Simulation summary

Within PBEsol, the band of the bend of OH bonded to Mg and Si (one mode per cell) at the reacting site after the step O-SiMe3* + MgCp2 → O-Mg(C5H5)* + Si(C5H5)Me3 (earlier: SiMe3(NMe2) binds at O-H and loses NMe2 as HNMe2) on α-cristobalite SiO2(101) with 4.9 single silanols per nm² (1.6 nm² cell) (remark: not checked against measurements; the product may have lower forms; rough, from few k-points) is found to have a total in-plane IR intensity per cell (both components added) of 400 km/mol.